DFT results

At the GGA-PBEsol level, Al_{Fe} in MnFe2Pt (I4/mmm) (substituted fraction x = 1/18) (remark: not the ground state) shows a lattice parameter a of 3.595 Å, a c-axis lattice parameter of 7.913 Å, an average nearest-neighbor distance at the 12-coordinate dopant site of 2.642 Å and a ΔV_atom/V_atom of 0.196 %.
At the r²SCAN level, Rh_{Cu} in chalcopyrite copper indium telluride (substituted fraction x = 1/8) (remark: doubtful: the k-mesh, or the interpolation on it, may be too coarse) shows a lattice parameter a of 6.226 Å and a c-axis lattice parameter of 12.55 Å.
According to r²SCAN, Hf4SbAsP2 (P-6m2) has a lattice parameter a of 3.756 Å, a c-axis lattice parameter of 12.84 Å, a density ρ of 10.30 g/cm³, a mean NN distance of 2.634 Å and a min. internuclear distance of 2.560 Å.
At the GGA-PBEsol level, Sb_{Ti} in C15 TiCo2 (Fd-3m) (substituted fraction x = 1/16) shows a lattice parameter a of 6.568 Å, an average nearest-neighbor distance at the 16-coordinate dopant site of 2.790 Å and a ΔV_atom/V_atom of 0.681 %.
According to HSE06, Zn_{Cd} in MgCdSeTe (R3m) (dopant: Zn, 6.25%) has a lattice parameter a of 4.426 Å, a c-axis lattice parameter of 21.71 Å, an average nearest-neighbor distance at the 4-coordinate dopant site of 2.604 Å and a ΔV_atom/V_atom of -0.649 %.
According to r²SCAN, SrPd4In6 (I-42m) has a lattice parameter a of 7.039 Å and a c-axis lattice parameter of 9.997 Å.
According to HSE06, Sb substituting for Te in Fr2CdTe2 (Ibam) (1 in 12) has a lattice parameter a of 8.143 Å, a unit-cell parameter b of 15.77 Å, a c-axis lattice parameter of 7.557 Å, an average nearest-neighbor distance at the 2-coordinate dopant site of 2.869 Å and a ΔV_atom/V_atom of 0.328 %.
According to r²SCAN, Cd_{Zr} in β-zirconium monosilicide (Cmcm) (dopant: Cd, 8.33%) has a lattice parameter a of 3.795 Å, a unit-cell parameter b of 9.946 Å, a c-axis lattice parameter of 3.762 Å, an average nearest-neighbor distance at the 7-coordinate dopant site of 2.898 Å and a ΔV_atom/V_atom of 0.721 %.
At the HSE06 level, S_{Br} in a sheet of rhodium(III) bromide (substituted fraction x = 1/24) shows a lattice parameter a of 6.321 Å, a z_max − z_min of the atomic positions of 2.920 Å, an average nearest-neighbor distance at the 2-coordinate dopant site of 2.237 Å and a relative change in area per atom of -0.468 %.
According to r²SCAN, Ba2IrMnO6 (Fm-3m) has a lattice parameter a of 8.030 Å.
At the GGA-PBEsol level, Au_{Pb} in Cs2PbCrCl6 (I4/m) (substituted fraction x = 1/4) shows a lattice parameter a of 7.422 Å, a c-axis lattice parameter of 10.38 Å, an average nearest-neighbor distance at the 6-coordinate dopant site of 2.751 Å and a ΔV_atom/V_atom of -1.865 %.
According to r2SCAN+D3(BJ), In3Ga5Te4Se4 (Pm) has a lattice parameter a of 6.962 Å, a unit-cell parameter b of 4.013 Å and a c-axis lattice parameter of 16.95 Å.
According to r²SCAN, W_{Ti} (site 2 of 2) in Ti3SnC (C2/m) (substituted fraction x = 1/18) has a lattice parameter a of 8.402 Å, a unit-cell parameter b of 8.316 Å, a c-axis lattice parameter of 4.332 Å, an average nearest-neighbor distance at the 2-coordinate dopant site of 2.125 Å and a ΔV_atom/V_atom of -0.078 %.
According to GGA-PBEsol, Sb_{Mn} in L21 MnCo2Ge (substituted fraction x = 1/8) has a lattice parameter a of 5.706 Å, an average nearest-neighbor distance at the 8-coordinate dopant site of 2.487 Å and a ΔV_atom/V_atom of 2.856 %.
At the r2SCAN+D3(BJ) level, Sn substituting for Mo in 2H-MoSe2 (P63/mmc) (1 in 8) shows a lattice parameter a of 3.380 Å, a c-axis lattice parameter of 12.90 Å, an average nearest-neighbor distance at the 6-coordinate dopant site of 2.664 Å and a ΔV_atom/V_atom of 3.955 %.
At the r²SCAN level, YRu2Zn2C (P4/mmm) shows a lattice parameter a of 4.067 Å and a c-axis lattice parameter of 5.427 Å.
According to r²SCAN, MgAu5Bi (P4/mmm) has a lattice parameter a of 4.059 Å and a c-axis lattice parameter of 8.622 Å.
At the r²SCAN level, CaLaPd2As2 (P-3m1) shows a lattice parameter a of 4.311 Å and a c-axis lattice parameter of 8.160 Å.
At the r²SCAN level, Ta4NbVN6 (P-6) shows a lattice parameter a of 5.164 Å and a c-axis lattice parameter of 5.738 Å.
According to HSE06, Ba2NiF6 (P-3m1) has a lattice parameter a of 5.777 Å, a c-axis lattice parameter of 4.521 Å, a density ρ of 5.684 g/cm³, a mean NN distance of 2.180 Å and a mean bond length at the Ba site for 12-fold coordination of 2.837 Å.
At the r²SCAN level, YbHg2 (P6/mmm) shows a lattice parameter a of 4.903 Å.
According to r²SCAN, Cd_{In} in LaAgInGa (F-43m) (dopant: Cd, 6.25%) has a lattice parameter a of 7.180 Å and a ΔV_atom/V_atom of -0.310 %.
According to r²SCAN, Ga_{Cd} (site 5 of 7) in Cd7STe6 (R3m) (substituted fraction x = 1/21) has a lattice parameter a of 4.574 Å, a c-axis lattice parameter of 78.14 Å and a ΔV_atom/V_atom of -0.100 %.
At the r²SCAN level, Ge substituting for Sn in RuSn2 (I4/mcm) (6.25% Ge) shows a lattice parameter a of 6.346 Å, a c-axis lattice parameter of 5.762 Å, an average nearest-neighbor distance at the 15-coordinate dopant site of 3.190 Å and a ΔV_atom/V_atom of -1.191 %.